Calculated properties

compound; space group; case; functional; remark; formation energy from the elements [eV/atom]
orthorhombic Nb2CoRu3; Cmmm; -; mBEEF; doubtful: it includes the strain energy of another functional's geometry; -0.2
hexagonal Ta2IrAl3; P63/mmc; -; r2SCAN meta-GGA; -; -0.7
monoclinic EuTaS4; C2/c; -; SevenNet-0 (machine-learned potential); -; -1.2
Ag5Zn3; Cmmm; -; MACE-MPA-0 (machine-learned potential); -; 0.0
trigonal AgAuCu3In; P-3m1; P-3m1 ordered phase, 100% dissimilar pairs; GGA-PBEsol; -; 0.0
tetragonal Cr4TlGa; P4/nmm; -; r²SCAN+rVV10; doubtful: it includes the strain energy of another functional's geometry; 0.3
triclinic In3GaTeSe2S; P1; -; rev-vdW-DF2; -; -0.5
trigonal CsGeBiI6; P-31c; -; HSE06 hybrid DFT; -; -0.8
tetragonal Y4Ir3Au; P4/mmm; -; r²SCAN-L; -; -0.9
monoclinic HfZrV4Mo2C6; Pm; -; HSE06 hybrid DFT; -; -0.5
trigonal H2Mn2O3; P-3m1; -; r²SCAN+rVV10; not the ground state; -1.6
tetragonal Ag2ScGaS4; I-42m; -; MACE-MPA-0 (machine-learned potential); -; -0.8
orthorhombic VCr2MgB4; Pmmm; -; DFT-LDA; doubtful: it includes the strain energy of another functional's geometry; -0.5
monoclinic Pd7Ag4; C2/m; -; SevenNet-l3i5 (machine-learned potential); -; 0.0
orthorhombic CsLaCdTe3; Cmcm; -; GGA-PBEsol; -; -1.1
Mo3MnIr4; Cmmm; -; GGA-PBEsol; -; -0.3